Computed values

formula & case & method & remark & result \\
\hline
substitutional F on the O site in amorphous In-Ga-O (In:Ga = 1:5) & at an O site originally bonded to Ga at 1.87 Å, Ga at 1.89 Å, In at 2.13 Å & HISS & a learned potential made the glass; not checked against measurements; one site in one model & Fermi level, counted upwards from the conduction band minimum, at which the ion takes two electrons and parts into a neutral O vacancy and a distant ion (charge +1) 0.15 eV \\
a-In-Zn-O (cation ratio In:Zn = 1:3) & O atom (neighbours Zn at 1.95 Å (which has 4 O), Zn at 2.05 Å (5 O), In at 2.14 Å (4 O), In at 2.27 Å (6 O); 1.93 Å from the defect) at an O vacancy (charge +2; the missing O was bonded to 1 In and 3 Zn; nearest metals Zn at 2.3 Å, In at 2.3 Å, Zn at 2.6 Å, Zn at 2.7 Å and Zn at 2.7 Å) & r2SCAN & not checked against measurements; a learned potential made the glass; without the cell's charged background, about 0.2 eV higher per unit of positive charge; with the core hole its sign may differ & initial-state O 1s core-level shift (CLS) from the mean O binding energy in the defect-free film 0.45 eV; initial-state contribution to the O 1s binding energy shift, referenced to the same atom with no defect present 0.88 eV \\